Calculated properties

Calculations on a vacuum-separated HfO2 (001) slab containing 6 cation layers and constructed from the monoclinic structure (space group P21/c) (2×1 cell, bare, doped with 2 N for O and 1 O vacancy per 53 Å² cell, dopants in the outermost cation layer) with one-shot HSE06 on r²SCAN+rVV10 orbitals and geometries (remark: not checked against measurements) yield an energy of solution of nitrogen from NH3, releasing H2O of 2.465 eV per N. Calculations on a free-standing (-111) film of 6 cation layers cut from monoclinic (P21/c) Hf0.5Zr0.5O2 (Hf and Zr in alternate planes, bare, doped with 2 N for O and 1 O vacancy per 44 Å² cell, dopants in the second cation layer) with r²SCAN on r²SCAN+rVV10 geometries (remark: not checked against measurements; includes a move of the O vacancy to the surface) yield an energy of solution of nitrogen from NH3, releasing H2O of 2.807 eV per N and a dopant-induced shift in the vacuum-level step ΔE_vac (dopant side minus far side) of -0.56 eV. Calculations on a free-standing (100) film of 6 cation layers cut from polar orthorhombic (Pca21) ZrO2 (polar axis c, 1×2 cell, bare, doped with 2 N for O and 1 O vacancy per 51 Å² cell, dopants in the second cation layer) with PBEsol on r²SCAN+rVV10 geometries (remark: not checked against measurements; the doped film is only metastable) yield an energy of solution of nitrogen from NH3, releasing H2O of 2.670 eV per N and a dopant-induced shift in the vacuum-level step ΔE_vac (dopant side minus far side) of 0.15 eV.